Simulation summary

Q: What does rMGGAC give for Sn4HfS4Se6 (P3m1, trigonal)?
A: The 50th-percentile optical transition energy is 5.595 eV.

Task: estimate the GGA-PBEsol result for InTeO3H (P-1, triclinic).
Answer: 50th-percentile optical transition energy 6.073 eV

Q: What does r²SCAN give for monoclinic TaBiBa2O6?
A: The 50th-percentile optical transition energy is 7.082 eV.

Task: estimate the SCAN result for SrO (P6_3/mmc, hexagonal) (+2% equibiaxial strain in (11-20)).
Answer: 50th-percentile optical transition energy 8.749 eV

Task: estimate the GGA-PBEsol result for ordered Hf0.5Ti0.5GeO4 (I-4, tetragonal) (+0.8% equibiaxial strain in (001)).
Answer: 50th-percentile optical transition energy 7.043 eV, E_strained − E_unstrained 1.754 meV per atom and mean in-plane stress σ∥ (positive = tensile) 3.920 GPa

Q: What does GGA-PBEsol give for Ruddlesden-Popper ZrBa2O4 (ε_[001] = +2%, uniaxial)?
A: The 50th-percentile optical transition energy is 7.988 eV, the E_strained − E_unstrained is 3.087 meV per atom and the σ (uniaxial, tension positive) is 3.100 GPa.

Task: estimate the r²SCAN result for InB3AsSb3 (Amm2, orthorhombic).
Answer: 50th-percentile optical transition energy 4.098 eV

Q: What does GAM give for ordered Zn0.75Hg0.25Se0.5Te0.5 (Amm2, orthorhombic) (fixed Cd3HgSe2Te2 cell)?
A: The 50th-percentile optical transition energy is 2.836 eV.

Task: estimate the LDA result for AgLi2F3 (P-3m1, trigonal) (3 GPa).
Answer: 50th-percentile optical transition energy 8.377 eV

Task: estimate the r²SCAN result for KMgIrCl6 (P312) (on the lattice of RbMgIrCl6).
Answer: 50th-percentile optical transition energy 9.561 eV

Q: What does r²SCAN give for tetragonal Ti3Bi4O12 (5 GPa)?
A: The 50th-percentile optical transition energy is 6.190 eV.

Q: What does rVV10 give for CO2 (R-3m, rhombohedral) (0.5 GPa)?
A: The 50th-percentile optical transition energy is 8.989 eV.

Q: What does GGA-PBEsol give for SnScIO6 (P312, trigonal) (remark: doubtful: two programs disagree under PBEsol)?
A: The 50th-percentile optical transition energy is 5.164 eV.

Task: estimate the HSE06+BSE result for ordered Al0.75Ga0.25O (C2, monoclinic) (+2% equibiaxial strain in (001)).
Answer: 50th-percentile optical transition energy 6.053 eV

Q: What does r²SCAN give for CoRb3H6 (Fm-3m, cubic)?
A: The 50th-percentile optical transition energy is 7.064 eV.

Q: What does TASK give for orthorhombic perovskite ScYO3 (ε_[001] = -3%, uniaxial)?
A: The 50th-percentile optical transition energy is 10.03 eV.

Q: What does PBEsol+D3(BJ) give for Ga4Al4P5As3 (Pmm2) (at 4 GPa)?
A: The 50th-percentile optical transition energy is 4.482 eV.

Task: estimate the r²SCAN+rVV10 result for NiN4H6O4 (C2/m, monoclinic).
Answer: 50th-percentile optical transition energy 6.063 eV

Q: What does r²SCAN give for Sn2HfSiO8 (Pmmn, orthorhombic)?
A: The 50th-percentile optical transition energy is 10.17 eV.

Q: What does r²SCAN give for Ag2MgCaCs2S4 (C222, orthorhombic)?
A: The 50th-percentile optical transition energy is 6.216 eV.

Q: What does MS2 give for CuSrSF (P4/nmm, tetragonal)?
A: The 50th-percentile optical transition energy is 6.654 eV.

Q: What does r²SCAN give for RbIBr6 (R-3m, rhombohedral) (fixed RbICl6 cell)?
A: The 50th-percentile optical transition energy is 1.362 eV.

Task: estimate the rev-vdW-DF2 result for PtGe2O4 (P2_1/c, monoclinic).
Answer: 50th-percentile optical transition energy 4.331 eV

Task: estimate the HSE06+BSE result for InTaP2O8 (C2/m).
Answer: 50th-percentile optical transition energy 6.307 eV

Task: estimate the WC result for RbNaPo (P4/nmm).
Answer: 50th-percentile optical transition energy 3.974 eV

Task: estimate the rev-vdW-DF2 result for BTe (P-3m1, trigonal).
Answer: 50th-percentile optical transition energy 4.376 eV

Task: estimate the r²SCAN result for ordered Cd0.75Zn0.25Se0.25Te0.75 (P3m1, trigonal).
Answer: 50th-percentile optical transition energy 4.602 eV

Q: What does SCAN give for β-SnS (+1.6% uniaxial deformation along [010], cell otherwise fixed)?
A: The 50th-percentile optical transition energy is 2.831 eV.

Task: estimate the GGA-PBEsol result for ordered CaCd0.5Zn0.5Se2 (Amm2, orthorhombic).
Answer: 50th-percentile optical transition energy 4.971 eV and energy per atom referenced to the I-42m atomic arrangement 8.885 meV per atom

Task: estimate the r²SCAN result for ZnSb2SeSCl2 (Cm) (on the lattice of HgSb2SeSCl2).
Answer: 50th-percentile optical transition energy 4.293 eV

Q: What does MS-PBEl give for WNb2HfO10 (P4, tetragonal) (10 GPa)?
A: The 50th-percentile optical transition energy is 7.238 eV.

Q: What does r²SCAN give for Mg2Hg3S5 (I-4m2)?
A: The 50th-percentile optical transition energy is 5.308 eV.